First-principles data

HISS run on interstitial C near the interface of SiO2 on 4H-SiC(1-100), 1.0 Å into the amorphous SiO2 from interface 1, bonded to 1 C + 1 O at charge +2, bonded to 1 O at charge -2 (remark: one site in one model; shallow levels aren't counted; includes a wider rearrangement of the stack; its rebonding leaves an atom further out short of a bond) finished: trap charge state in equilibrium with EF at Ev of 4H-SiC = 1 e, equilibrium defect charge with EF aligned to the bottom of the conduction band of 4H-SiC = -1 e